{"compound": "SiHN(CH3)2 adsorbed on the Si-terminated TaSi2(10-12) surface", "method": "rev-vdW-DF2", "d(N_ads–Si_surf), shortest [Å]": 1.94, "d_min(Si_ads-Si_surf) [Å]": 2.52, "d(Si_ads–Ta_surf), shortest [Å]": 2.62, "r(C–N) within the adsorbate [Å]": 1.48, "r(N–Si) within the adsorbate [Å]": 1.94, "r(Si–H) within the adsorbate [Å]": 1.51}
{"compound": "neutral complex [AsO(OH)3] in water", "system": "tetrahedrally coordinated, S = 0 state", "method": "ωB97M-V/SMD//B3LYP-D4 with no outer waters", "IAO charge on As [e]": 2.20, "mean partial charge per coordinated hydroxide in the intrinsic atomic orbital basis [e]": -0.39, "IAO partial charge on the oxo oxygen [e]": -1.03, "IAO partial charge of the most positively charged hydrogen atom [e]": 0.436}
{"compound": "pristine molybdenum (110) substrate", "system": "C atom (in C4F4; bonded to 2 C, and to 3 Mo of the surface) of reacted hexafluorobutadiene (split into C4F4 (on Mo) and 2 × F (on Mo)), 0.89 nm⁻² coverage", "method": "PBEsol ΔSCF on r2SCAN+rVV10 geometries", "remark": "not checked against measurements; other products may be lower", "core-level C 1s binding-energy shift (relative to C bonded to 2 C and F in gaseous C4F6, after adding the adsorbate-free surface's work function) [eV]": -5.50}
{"compound": "non-crystalline In-Ga oxide of metal composition In:Ga = 1:5", "system": "O atom (bonded to 2 In and 2 Ga at 1.95 to 2.24 Å), defect-free quenched configuration #2", "method": "HSE06 on r2SCAN geometries", "remark": "such values missed their lab check; a learned potential made the glass", "C_Q (e²qQ/h) of ¹⁷O [MHz]": 3.08}
{"compound": "gas-phase reaction Ru(PhEt)(dmbd) → Ru(dmbd) + PhEt", "system": "PhEt: ethylbenzene, dmbd: 2,3-dimethylbutadiene", "method": "r2SCAN-D4//PBE0-D3(BJ)", "remark": "not checked against measurements", "bond strength as the dissociation enthalpy at T = 298 K [kJ/mol]": 310.1}
{"compound": "layer of CH adsorbed on the nickel/silicon-terminated (010) face of NiSi (indexed with b < a < c)", "system": "A = 1.16 nm²", "method": "RPBE//rev-vdW-DF2", "remark": "not checked against measurements; the surface itself rearranges", "adlayer formation energy per adsorbate at 8.7/nm², with gaseous CH4 and H2 as reference states [eV]": 1.80, "adlayer formation energy per adsorbate at 10.4/nm², with gaseous CH4 and H2 as reference states [eV]": 1.96, "adlayer formation energy per adsorbate at 13.9/nm², with gaseous CH4 and H2 as reference states [eV]": 2.19}
{"compound": "H-covered 4H-SiC(11-20)", "system": "reaction SiCl2(g) + H* → SiHCl2* (insertion in a surface bond) at a surface Si atom, 1.07 nm² cell", "method": "HSE06-D3(BJ)//r2SCAN+rVV10", "remark": "not checked against measurements", "ΔE_ads before reaction (negative if bound) [eV]": -0.76, "energy of reaction, from isolated reactants to product [eV]": -1.83}
{"compound": "HfO2", "space_group": "Pca2_1", "system": "Cr_i center", "method": "HSE06", "remark": "a lower state may be missing; less sure for a partly filled d or f shell; the host's gap may be too narrow; this method missed its lab check", "(3+/4+) charge transition level above the VBM [eV]": 0.74, "(3+/4+) charge transition level below the CBM [eV]": 5.33, "(2+/3+) charge transition level above the VBM [eV]": 3.66, "(2+/3+) charge transition level below the CBM [eV]": 2.41, "(+/2+) charge transition level above the VBM [eV]": 4.08, "(+/2+) charge transition level below the CBM [eV]": 1.99}
{"compound": "the reaction Rh(acac)(cod)* → Rh(cod)* + acac* on Rh(111) precovered with 0.6 acac per nm²", "system": "1.57 nm² cell, acac: acetylacetonate, cod: 1,5-cyclooctadiene", "method": "r2SCAN+rVV10//rev-vdW-DF2", "remark": "the same calculation in rev-vdW-DF2 missed its lab check on clean surfaces' barriers; DFT didn't follow the whole path; the slab's lower magnetic state isn't used; the clean surface's value is doubtful", "change in transition-state energy from the clean surface, with both energies relative to the gas [eV]": 0.00}
{"compound": "ReO3Me adsorbed on α-cristobalite SiO2(101) with 4.9 single silanols per nm²", "system": "intact molecule, surface coverage 0.61 nm^-2", "method": "r2SCAN+rVV10", "net atoms-in-molecules (Bader) charge on the adsorbate [e]": 0.01, "vacuum level shift ΔE_vac due to adsorption [eV]": 0.12}
{"compound": "isolated Te⁰–Xe⁰ atom pair", "system": "energies in the center-of-mass system, classical scattering by the repulsive branch of the lowest state identified", "method": "scalar-relativistic Hartree-Fock", "remark": "not checked against measurements", "momentum-transport cross section for collisions at 100 eV [Å²]": 6.44, "momentum-transport cross section for collisions at 300 eV [Å²]": 3.98, "momentum-transport cross section for collisions at 1000 eV [Å²]": 2.20, "momentum-transport cross section for collisions at 3000 eV [Å²]": 1.16}
{"compound": "InGaZnO4", "space_group": "P2/m", "system": "Va_In-W_In pair, Ga and Zn ordered in rows, charge +1, spin 1/2, on the In site with 6 O at a mean 2.19 Å and the In site with 6 O at a mean 2.19 Å, about C1 symmetry, nucleus: O with 1 Zn at 2.02 Å and 2 In at 2.22 to 2.23 Å, with the most spin", "method": "PBEsol on HSE06 geometries", "isotropic hyperfine parameter a for ¹⁷O [MHz]": -21.1, "¹⁷O anisotropic HFCC A_aniso (A∥ = A_iso + 2A_aniso) [MHz]": -84.5, "oxygen-17 quadrupole coupling constant (QCC) [MHz]": -8.27, "spin density integrated over the atom's Voronoi cell [electrons]": 0.592}
{"compound": "2-atom gold nucleus on the clean TaC(100) surface", "system": "no reaction with the surface", "method": "PBEsol", "remark": "the same calculation in r2SCAN+rVV10 missed its lab check", "energy of the heaped or upright form less the flat-lying form [eV]": 0.43}
{"compound": "the reaction CH2CHCH* → C2H2* + CH2* on Si-terminated CoSi2(111)", "method": "r2SCAN+rVV10//rev-vdW-DF2", "remark": "the same calculation in rev-vdW-DF2 missed its lab check", "activation energy from the adsorbed reactant [eV]": 0.92}
{"compound": "C", "space_group": "Fd-3m", "system": "bismuth on a carbon site at a coherent twin boundary (CTB) on (111), q = 0, including its carrier, as in heavily doped material", "method": "HSE06 on r2SCAN geometries", "remark": "not checked against measurements", "ΔE_seg (site adjacent to the fault plane, nearest position, negative = segregation favored) [eV]": -0.494, "minimum segregation energy among sites near the fault, negative if attractive [eV]": -0.613}
{"compound": "CaRu2P2", "space_group": "I4/mmm", "system": "at the r2SCAN equilibrium geometry", "method": "r2SCAN + Boltzmann transport with a constant relaxation time", "remark": "this method missed its lab check on Hall coefficients for a constant mean free path", "ordinary low-field Hall coefficient R_H for B ∥ a at 295 K (negative for electrons) [×10⁻¹⁰ m³/C]": 3.33, "R_H (ordinary, B → 0, B ∥ c, T = 295 K, negative if electron-like) [×10⁻¹⁰ m³/C]": -1.58, "directional mean of the ordinary Hall coefficient for ω_cτ ≪ 1 at 295 K (R_H < 0 for electrons) [×10⁻¹⁰ m³/C]": 1.69}
{"compound": "SiH⁻ + NSi2H6 channel of dissociative attachment to SiH(NSi2H6) in the gas phase", "method": "r2SCAN-D4//ωB97X-D3(BJ)", "remark": "not checked against measurements", "thermochemical onset at 0 K [eV]": 2.92}
{"compound": "Cd_B defect in a freestanding h-BN monolayer", "method": "HSE06", "remark": "such values missed their lab check", "(0/+) charge transition level above the VBM [eV]": 0.11, "(+1/0) charge transition level relative to the vacuum level [eV]": -6.45, "(−/0) charge transition level above the VBM [eV]": 2.23, "(0/-1) charge transition level relative to the vacuum level [eV]": -4.33}
{"compound": "FeB-type TiSi", "system": "(111)-oriented single crystal, current direction [01-1], completely diffuse boundary scattering at the surfaces", "method": "r2SCAN + a Boltzmann size-effect model", "remark": "not checked against measurements; its bulk resistivity comes from a calculation that missed its lab check", "thin-film resistivity at 295 K and 5 nm thickness [μΩ-cm]": 49.7, "thin-film resistivity at 295 K and 10 nm thickness [μΩ-cm]": 35.7, "thin-film resistivity at 295 K and 20 nm thickness [μΩ-cm]": 27.9}
{"compound": "La in place of Hf paired with a vacancy of O at the 180° domain wall on (010) in polar orthorhombic (Pca21) Hf0.5Zr0.5O2", "system": "with the tetragonal pattern reversed and the polar layers in register, which is locally Pbca, cations ordered in planes that alternate along c, charge +1, defect at (0, 0, 0) and (-0.25, -0.25, -0.25) of the non-polar parent's cell, 3-fold O site, one defect per 53 Å² of wall, wall moving with oxygen crossing the cation plane", "method": "r2SCAN on r2SCAN+rVV10 geometries", "remark": "not checked against measurements; uncorrected for its images' field, which can attract the wall", "barrier to the wall stepping through the defect in the more favourable direction [eV]": 0.677, "E_a for the wall step through the defect, harder direction [eV]": 1.859, "overall migration barrier of the domain wall past the defect in the easier direction [eV]": 0.892, "maximum cumulative energy rise as the domain wall passes the defect, harder direction [eV]": 2.064}
{"compound": "(Zn, Zr) co-doped layered hexagonal GaN with 4.17% Zn and 4.17% Zr on the cation sites, layers held flat", "system": "cell and ions relaxed to zero stress, single Ga44Zn2Zr2N48 SQS cell", "method": "HSE06 on r2SCAN+rVV10 geometries", "remark": "this method missed its lab check", "calculated energy gap (counting any defect levels) [eV]": 2.6}
{"compound": "perovskite-phase SrTiO3 with 2 indium substituted for titanium and 1 oxygen vacancy for every 8 formula units", "system": "minimum-energy configuration among those sampled, fully optimized, P1 symmetry, a ≤ b ≤ c in pseudocubic notation, monodomain, clamped-cell response at 0 K", "method": "PBEsol", "remark": "the same calculation in r2SCAN+rVV10 missed its lab check; the cell is polar, so this may be a frozen ferroelectric's response; omits the quantum motion that keeps real SrTiO3 non-polar", "average static permittivity ⟨ε_s⟩": 99.0, "static k-value in the a direction": 129, "static κ along the b axis": 124, "total (ionic + electronic) dielectric constant in the c direction": 44.0}
{"compound": "unimolecular dissociation pathway Ge(SH)3⁻ → SH⁻ + Ge(SH)2 in vacuum", "method": "ωB97M-V//ωB97X-D3(BJ)", "remark": "not checked against measurements", "dissociation energy at 0 K [eV]": 1.89}
{"compound": "gas-phase protolysis Ir(acac)(CO)2 + CH3OH → Ir(CH3O)(CO)2 + Hacac", "system": "Hacac: acetylacetone (enol), acac: acetylacetonate", "method": "PW6B95-D3(BJ)//ωB97X-D3(BJ)", "remark": "the same calculation in ωB97M-V missed its lab check on activation energies; the saddle lies below the separated products", "Δ‡H at 298 K (singlet PES, referenced to separated reactants) [kJ/mol]": 69.7}